DFT results

Within r2SCAN+rVV10, the etch step (*Ge)(*Si)SiF2 + HF(g) + H2O(g) → (*Ge)SiF3 + *SiH + H2O(g) (HF breaking the Si-Si back bond, with H2O as the proton's relay; once the site has reacted with 1 HF) on Si0.5Ge0.5(100)-2×1 with one H saturating the dangling bond of each dimer atom (at the Si (initially F 1.60/1.61 Å, Si 2.35 Å, Ge 2.39 Å) where the 2.35 Å bond breaks, 1.22 nm² cell area) (remark: one random arrangement of the alloy) is found to have a length of the newly formed Si–F bond in the product of 1.59 Å and a length of the newly formed Si–H bond in the product of 1.49 Å. Within r2SCAN+rVV10, the etch step (*Si)(*SiH)2Si• + IF5(g) → (*Si)(*SiH)2SiF + IF4(g) (the dangling bond taking F from IF5) on H-terminated Si(110) (one H per surface Si atom) (cell area 1.25 nm²) is found to have a length of the newly formed Si–F bond in the product of 1.62 Å. The etch step (*C)3SiF + F(g) → (*C)2SiF2 + *C• (F• breaking the Si-C back bond, from the Si side) on 4H-SiC(0001) surface terminated by one F on every topmost Si atom (0.98 nm² supercell) was studied in r2SCAN+rVV10 (remark: on the hexagonally stacked one of this polytype's two terraces), where its length of the newly formed Si-F bond in the product equals 1.60 Å.